Calculated properties

With ωB97M-V/SMD//B3LYP-D4, we obtain for the aqueous cleavage of the Si-O bond of Si(OSiH3)(OH)2-OSiH3 (a cluster model of SiO2) by HF2⁻ with NH4⁺ (3 further explicit waters, etchant at 1 mol/L, its parts already together, associative path) (remark: this method missed its lab check) an electronic energy of the reactant complex relative to the separated reactants of -48.6 kJ/mol, an electronic energy of the first transition state relative to the separated reactants (Si-F forms) of -22.7 kJ/mol, an electronic energy of the first intermediate relative to the separated reactants (adduct) of -42.6 kJ/mol, an electronic energy of the second transition state relative to the separated reactants (H transfer) of -35.3 kJ/mol, an electronic energy of the second intermediate relative to the separated reactants (adduct) of -42.9 kJ/mol and an electronic energy of the third transition state relative to the separated reactants (Si-O breaks) of -40.1 kJ/mol.
Calculations on the aqueous cleavage of the Si-Si bond of SiH(OSiH3)2-SiH3 (a cluster model of silicon's native oxide) by HF (3 further explicit waters, etchant at 1 mol/L, associative path) with ωB97M-V/SMD//B3LYP-D4 (remark: this method missed its lab check) yield an electronic energy of the reactant complex relative to the separated reactants of -22.3 kJ/mol, an electronic energy of the first transition state relative to the separated reactants (Si-F forms and 2 H transfers) of -11.7 kJ/mol, an electronic energy of the first intermediate relative to the separated reactants (adduct) of -16.8 kJ/mol, an electronic energy of the second transition state relative to the separated reactants (Si-Si breaks) of 25.4 kJ/mol, an electronic energy of the second intermediate relative to the separated reactants (with the bond broken and a new group on the center) of 13.4 kJ/mol and an electronic energy of the third transition state relative to the separated reactants (2 H transfers) of 14.1 kJ/mol.